DFT results

[r2SCAN] Ga2 Mg1 Zn6(010) (Immm, no. 71), 7.4 Å thin film: mean distance to the nearest neighbour = 2.549 Å, distance between the film's outermost nuclei = 8.081 Å, shortest distance between two atoms = 2.453 Å